SnHf2SiO8 (Cmmm) was studied in DFT (r2SCAN), where its harmonic mean of the directional hole effective masses equals 1.834 mₑ, its GH equals 124.0 GPa, its isotropic Young's modulus in the Voigt–Reuss–Hill (VRH) scheme equals 317.6 GPa, its Poisson's ratio (Voigt–Reuss–Hill average) equals 0.281 and its polycrystalline longitudinal sound velocity equals 7.193 km s⁻¹. Within WC, rhombohedral CaB2ZrO6 (R-3c) is found to have a harmonic mean of the directional hole effective masses of 2.109 mₑ.